Sn2Pd3Au2(0 0 1) (space group C2/m, No. 12), 13.0 Å film by SOGGA -> density of states within about 0.2 eV of the Fermi level 0.391 states/eV per atom
Ti2HfO(1 0 0) (space group Cmmm, No. 65), 11.4 Å film by GGA-PBEsol -> density of states within about 0.2 eV of the Fermi level 0.862 states/eV per atom
Ni3Pt2(1 1 0) (space group I4/mmm, No. 139), 7.6 Å film by r²SCAN -> density of states within about 0.2 eV of the Fermi level 1.067 states/eV per atom, spin polarisation near the Fermi level -54.78 %, largest spin moment on one atom 1.033 μB
TiV2O5(0 0 1) (space group Cmcm, No. 63), 9.7 Å film by GGA-PBEsol -> density of states within about 0.2 eV of the Fermi level 0.712 states/eV per atom, spin polarisation near the Fermi level 99.37 %
Ag4Pt5(1 0 0) (space group I4/mmm, No. 139), 8.5 Å film by r²SCAN -> density of states within about 0.2 eV of the Fermi level 0.909 states/eV per atom
Ga2Mg6N(1 1 1) (space group Fm-3m, No. 225), 5.0 Å film by MS-PBEl (remark: doubtful) -> density of states within about 0.2 eV of the Fermi level 0.458 states/eV per atom
CoZnSn (space group Ama2), (100) surface, 10.3 Å film by LDA -> density of states within about 0.2 eV of the Fermi level 0.709 states/eV per atom
CuMo(1 1 0) (space group P4/mmm, No. 123), 9.1 Å film by optB86b-vdW -> density of states within about 0.2 eV of the Fermi level 1.190 states/eV per atom